First-principles data

compound; symmetry; theory; calculated Eg (direct) [eV]
triclinic KIBr₆; P1̄; MGGAC; 2.598